When the reaction F* + MoOCl4 → Cl* + MoOFCl3 on TiN(111), with a full layer of F in the places of the next N (0.93 nm² cell) is calculated with optB88-vdW//r²SCAN+rVV10 (remark: not checked against measurements; a structure isn't fully relaxed; the product isn't quite the equation's), the ΔE, separated reactants → separated products, annealed surface is -0.18 eV. We ran rev-vdW-DF2//r²SCAN+rVV10 on tetraisopropoxohafnium adsorbed on a full inhibitor layer of bis(dimethylamino)dimethylsilane (bound by SiMe2(NMe2)2 + H* → SiC4H12N* + C2H7N; 1.7 per nm²) on amorphous HfO₂ film surface with an areal OH density of 6.7/nm² (simulation cell cross-section 1.19 nm²) (remark: not checked against measurements; crowded by its periodic images; one patch of a glass that a learned potential made) and found that its non-dissociative adsorption energy (negative if bound) is -0.88 eV. When the reaction [C4H9S]* + Si(OH)(OtBu)3 → OH* + [C4H9S]Si(OtBu)3 (Si(OH)(OtBu)3 = tris(tert-butoxy)(hydroxy)silane) at a full inhibitor layer of butanethiol (bound by BuSH → C4H9S* + ½ H2; 6.1 per nm²), less one molecule per cell, on bare Cu(111) (1.48 nm² cell, gas at 10 Pa) is calculated with transition-state theory on optB88-vdW//r²SCAN+rVV10 (remark: not checked against measurements; a surface atom is drawn up, over an unknown barrier; an inhibitor lifts off the surface, over an unknown barrier; from a constrained structure, not a true saddle; with estimated vibrations), the base-10 logarithm of the unimolecular rate constant from the adsorbed state in s⁻¹ at 250 °C is -17.9. When bis(ethylcyclopentadienyl)ruthenium adsorbed on a full inhibitor layer of imidazole (bound by imidazole → C3H3N2* + ½ H2; 4.4 per nm²) on pristine Ru(0001) (simulation cell cross-section 1.57 nm²) is calculated with transition-state theory on r²SCAN+rVV10 (remark: not checked against measurements; with estimated vibrations), the log10 k_des (k_des in s⁻¹) for desorption of the intact molecule at 150 °C is 11.8. We ran r²SCAN+rVV10 on the reaction [C6H5N]H* + Mo(NtBu)2(NMe2)2 → [C6H5N]Mo(NtBu)2(NMe2)* + HNMe2 (Mo(NtBu)2(NMe2)2 = bis(tert-butylimido)bis(dimethylamido)molybdenum) at a full inhibitor layer of aniline (bound by aniline → C6H6N* + ½ H2; 2.7 per nm²) on pristine W(110) (simulation cell cross-section 1.48 nm²) (remark: not checked against measurements) and found that its energy of the adsorbed products relative to the separated reactants is -1.18 eV and its ΔE, separated reactants → separated products is -0.68 eV. We ran transition-state theory on r²SCAN+rVV10 on bis(1-dimethylamino-2-propoxo)copper adsorbed on amorphous SiO₂ film surface with an areal OH density of 4.1/nm² (simulation cell cross-section 1.45 nm²) (remark: not checked against measurements; one patch of a glass that a learned potential made; the slab has a lower form) and found that its molecular desorption activation energy from the local Arrhenius slope at 250 °C is 2.01 eV, its log10 of the pre-exponential factor for molecular desorption in s⁻¹ at 250 °C is 20.0, its log10 k_des (k_des in s⁻¹) for desorption of the intact molecule at 150 °C is -3.9, its log10 k_des (k_des in s⁻¹) for desorption of the intact molecule at 250 °C is 0.7, its log10 k_des (k_des in s⁻¹) for desorption of the intact molecule at 350 °C is 3.8 and its log10 k_des (k_des in s⁻¹) for desorption of the intact molecule at 450 °C is 6.0.